DFT results

r²SCAN+U gives Zn$_{2}$GaMoO$_{5}$ (P3m1, no. 156) a magnetic moment of 0.00 μB per atom.

r2SCAN predicts that ZrTi$_{3}$CrMn$_{3}$Fe$_{4}$ (R3m, no. 160) has a shear modulus of 81 GPa and a Young's modulus of 196 GPa.

r2SCAN gives Nb$_{5}$Co$_{4}$Ge (C2/m, no. 12) a volume of 14.5 Å³ per atom.

r²SCAN+rVV10 predicts that Ni2GaAlS5 (R3m) has a volume of 18.1 Å³ per atom.

DD-r²SCANH with spin-orbit coupling predicts that LiAlGeSe4 (I-4) has a calculated band gap of 3.26 eV.

r²SCAN+rVV10 gives cubic SiSeF8 (F-43m, cubic) a formation energy of -2.41 eV per atom.

r2SCAN predicts that Bi2Ni2S5 (C2/m) has a largest atomic moment of 1.36 μB and a magnetisation of 0.00 T.

r2SCAN gives Ca$_{3}$Hf$_{2}$Ge (Pm, no. 6) a formation energy of -0.31 eV per atom.

r²SCAN+U predicts that MnAlF$_{7}$ (Pmmn, no. 59) has a largest atomic moment of 2.35 μB, a magnetisation of 0.00 T and a lead of parallel spins over the best other order of -4 meV per magnetic atom.

HSE06 predicts that BeAlBON$_{2}$ (R3m, no. 160) has a calculated least direct gap of 7.94 eV.

constrained RPA (on r²SCAN's bands without spin) gives VO2 (Pca21) (bands: r2scan) a repulsion U in the frontier d bands by constrained RPA of 3.0 eV, a Hund's coupling J in the frontier d bands by constrained RPA of 0.41 eV, a ratio U/W of the frontier d bands by constrained RPA of 1.40 and a ratio of the cost of moving an electron between two ions to its orbitals' spread by hopping of 1.15.

r²SCAN+rVV10 gives Si$_{2}$CO$_{2}$ (C2, no. 5) a volume of 11.3 Å³ per atom.

HSE06+D3 predicts that Tl$_{4}$In$_{2}$Se$_{5}$ (P4$_{1}$32, no. 213) has a calculated band gap of 1.23 eV.

r2SCAN predicts that Mo$_{4}$Ir$_{5}$Ge (P2/m, no. 10) (spin polarisation off) has a density of 16.05 g/cm³, a cohesive energy of 6.47 eV/atom and a states at Fermi level of 0.559 per eV per atom.

r2SCAN predicts that Sr$_{2}$MnOS$_{3}$ (P2$_{1}$, no. 4) has a volume of 22.1 Å³ per atom.

r2SCAN predicts that Co$_{3}$Rh$_{4}$ZnAl$_{4}$ (P4/mmm, no. 123) (remark: the magnetic order is undecided) has a largest atomic moment of 2.21 μB, a magnetisation of 0.00 T, a size of the spin polarisation at Fermi level of 0.00 % and a lead of parallel spins over the best other order of -1 meV per magnetic atom.

a learned potential, on a structure that the potential relaxed and DFT didn't gives Tl$_{2}$SnS$_{12}$ (P321, no. 150) a volume by a learned potential, on a structure that it relaxed and DFT didn't of 26.84 Å³ per atom, a formation energy by a learned potential, on a structure that it relaxed and DFT didn't of -0.069 eV per atom and an energy above rivals by a learned potential, on a structure that it relaxed and DFT didn't of 117 meV per atom.

r²SCAN+rVV10 predicts that BaCaSi (P$\bar{6}$2m, no. 189) has a formation energy of -0.49 eV per atom.

r2SCAN predicts that Th$_{2}$NiP$_{2}$(10$\bar{1}$4) (P6$_{3}$/mmc, no. 194) (spin polarisation off) has a work function of 3.08 eV.

r²SCAN+rVV10 gives GaSiSbSe (R3m) a bulk modulus of 31 GPa.

r2SCAN gives TbFe2SiC (Cmcm) a shear modulus of 84 GPa and a Young's modulus of 211 GPa.

r2SCAN gives the (103) surface of Sm2MoMn3Si4 (P-4m2) a surface energy of 1.46 J/m².

r²SCAN+rVV10 predicts that VBS$_{3}$ (R$\bar{3}$, no. 148) has a volume of 17.2 Å³ per atom.

r2SCAN gives Fe$_{2}$Ni$_{2}$Ir (Pmma, no. 51) a density of 11.55 g/cm³, an energy above competing phases of 81 meV/atom, a cohesive energy of 5.23 eV/atom and a states at Fermi level of 0.75 per eV per atom.

r²SCAN+rVV10 predicts that Ag$_{4}$CoS$_{3}$ (I4/mmm, no. 139) has a magnetic moment of 0.00 μB per atom.

r2SCAN gives FeCoAl$_{2}$ (Imma, no. 74) an energy above competing phases of 18 meV/atom and a states at Fermi level of 0.45 per eV per atom.

Experiment gives InVO4 (phase not stated) a density of 4.61 g/cm³ (crystalline phase). r²SCAN+rVV10 gives CrVO4-type InVO$_{4}$ a density of 4.77 g/cm³, an energy above competing phases of -55 meV/atom and a cohesive energy of 5.48 eV/atom.

r²SCAN with spin-orbit coupling, self-consistent predicts that Fe4CoSiB2 (I4/mcm) has a self-consistent anisotropy constant K in r2SCAN of 0.28 MJ/m³ and a self-consistent anisotropy energy per magnetic atom in r2SCAN of 0.027 meV.

r²SCAN+rVV10 predicts that Rh$_{2}$Al$_{2}$Bi (P$\bar{3}$m1, no. 164) has a formation energy of -0.42 eV per atom.

G0W0@HSE06 with spin-orbit coupling gives BaIn$_{2}$BiSb (R$\bar{3}$m, no. 166) (start: HSE06) a margin of the class by G0W0 of 0.68 eV, an inversion energy by G0W0 (negative if inverted) of -0.90 eV and a lasting inversion energy by G0W0 of -0.68 eV.

r²SCAN+rVV10 gives Co3AsP (Pmm2) a magnetic moment of 0.00 μB per atom.

r2SCAN gives LiY2VN4 (P21) (no spin) a volume of 13.8 Å³ per atom.